Simulation summary

compound	symmetry	case	method	remark	result
scission of IrH(PF3)3* into Ir(PF3)3* and H* on the (011) face of IrSi terminated by Si (axes b < a < c)	-	-	r²SCAN+rVV10//rev-vdW-DF2	this method puts whole depositions too far uphill	reaction energy (each species adsorbed separately) -0.59 eV
baddeleyite-type hafnium oxide	-	N–F complex (N_O–F_O), charge +1, spin 1/2, on the O site with 3 Hf at a mean 2.08 Å and the O site with 3 Hf at a mean 2.08 Å, about C1 symmetry, nucleus: Hf with 6 O at 2.03 to 2.24 Å and 1 N at 2.18 Å, 2.18 Å from the atom with the most spin	HSE06	this charge is never the stable one; the isotropic part lacks core polarization	principal ¹⁷⁷Hf hyperfine value (smallest in size) -18.6 MHz; principal ¹⁷⁷Hf hyperfine value (middle in size) -18.9 MHz; principal ¹⁷⁷Hf hyperfine value (largest in size) -20.4 MHz
bare W(110)	-	reaction Mo(MeCp)(CO)2(NO) → Mo(MeCp)(CO)(NO)* + CO* (Mo(MeCp)(CO)2(NO) = dicarbonyl(methylcyclopentadienyl)(nitrosyl)molybdenum) at a full inhibitor layer of butanethiol (bound by BuSH → C4H9* + S* + ½ H2; 2.7 per nm²), 1.48 nm² cell	rev-vdW-DF2//r²SCAN+rVV10	not checked against measurements; the inhibitors move aside, over an unknown barrier; the top may be a constrained point on the way into the layer	transition-state energy (relative to the separated reactants) 0.45 eV; shift of the transition-state energy by the inhibitor (inhibited less uninhibited surface, each at its best site) 6.24 eV
gas-phase reaction MoOF2 → MoOF + F	-	-	RPBE//PBE0-D3(BJ)	-	reaction enthalpy at 298 K 537.6 kJ/mol
process H2O2 + SiH(SiH3)(OSiH3)2 → H2O + SiH(OSiH3)3 in the aqueous phase	-	undissociated species, c = 1 mol/L, pure H2O as implicit solvent only	PBE0-D3(BJ)/SMD//B3LYP-D4	checked against only a few measurements	Gibbs energy of reaction at 25 °C -525.6 kJ/mol
Pt	Fm-3m	solute Cu on the (111) surface, unreconstructed, with the B step (close-packed, with a triangular microfacet), on the vicinal (332) surface with terraces 12.8 Å wide, one Cu per 8.3 Å of step, with Cu as an adatom on the terrace, in an fcc hollow	PBEsol	-	height above the unrelaxed terrace 1.86 Å; shortest Cu-Pt distance 2.47 Å
glassy InGaZnO4	-	O atom (bonded to 1 In, 1 Ga and 1 Zn; 2.88 Å from the defect) at an O vacancy holding one H (charge +1; as H on metal; the missing O was bonded to 2 In, 1 Ga and 1 Zn; nearest metals Ga at 2.0 Å, In at 2.3 Å, Zn at 2.3 Å, In at 2.4 Å and Zn at 3.3 Å)	r²SCAN	such values missed their lab check; a learned potential made the glass	quadrupole coupling C_Q of ¹⁷O 4.18 MHz; field-gradient asymmetry η 0.36
Ge–Cl cleavage reaction of Ge(OH)3-Cl with OH⁻ in water	-	3 added explicit waters, c(etchant) = 1 mol/L, along the associative path	ωB97M-V/SMD//B3LYP-D4	this method missed its lab check	gas-phase electronic part of the Gibbs energy barrier at 25 °C 7.4 kJ/mol; continuum solvation part of the Gibbs energy barrier at 25 °C 18.5 kJ/mol; zero-point part of the Gibbs energy barrier at 25 °C -0.4 kJ/mol; thermal enthalpy part of the Gibbs energy barrier at 25 °C -4.0 kJ/mol; entropic (-TΔS) part of the Gibbs energy barrier at 25 °C 13.1 kJ/mol